We ran r2SCAN+rVV10 on Cr2CoCuTe6 (space group P3m1) and found that its volume is 24.5 Å³ per atom.
We ran r²SCAN on Pd2Nb4Ca (space group P-1) and found that its volume is 18.5 Å³ per atom.